According to r²SCAN, CuIn3 (Pnma, No. 62) has an imaginary part of the interband dielectric function at 0.5 eV of 201, an imaginary part of the interband dielectric function at 0.75 eV of 124, an imaginary part of the interband dielectric function at 1 eV of 87, an imaginary part of the interband dielectric function at 1.25 eV of 57, an imaginary part of the interband dielectric function at 1.5 eV of 40 and an imaginary part of the interband dielectric function at 2 eV of 18. According to r2SCAN+rVV10, NbAsPCl13 (Cmc21) has a valence-band separation Ev1 − Ev2 of 0.00 eV. At the r²SCAN level, Zr2Pt2Bi (P4/mbm, No. 127) shows an atomic volume of 20.5 A^3/atom. According to r2SCAN+rVV10, matlockite-type strontium fluoride iodide has an I 5p orbital occupancy per atom of 5.7, an I 5p-band center vs. VBM (occupied states) of -0.95 eV, a F 2p orbital occupancy per atom of 5.8 and a F 2p-band center vs. VBM (occupied states) of -4.28 eV. At the r²SCAN level, Ba2Au5Ge2 (P4/mmm, No. 123) shows a Re(ε) at 633 nm of -1.0 and an optical dielectric constant (imaginary part, 633 nm) of 9.6. At the r²SCAN level, NiPd5Al6 (Immm, No. 71) shows an intraband plasma frequency of 7.04 eV, a root-mean-square Fermi velocity of 9.28 ×10⁵ m/s, a ρ0 × λ of 9.46 ×10⁻¹⁶ Ω m², a lowest Drude plasma frequency of 6.65 eV, a highest plasma frequency ωp in any direction of 7.23 eV and a product of bulk resistivity and mean free path (ρ0λ) along the optimal axis of 8.99 ×10⁻¹⁶ Ω m². According to r²SCAN, Ga2GeS (I-42d, No. 122) has an in-plane (ab) electron effective mass of 0.097 m0 and an electron effective mass along the c axis of 0.090 m0. At the r²SCAN level, Nb4Ga2C (Fd-3m, No. 227) shows an imaginary part of the interband dielectric function at 0.5 eV of 50, an imaginary part of the interband dielectric function at 0.75 eV of 47, an imaginary part of the interband dielectric function at 1 eV of 45, an imaginary part of the interband dielectric function at 1.25 eV of 37, an imaginary part of the interband dielectric function at 1.5 eV of 36 and an imaginary part of the interband dielectric function at 2 eV of 23.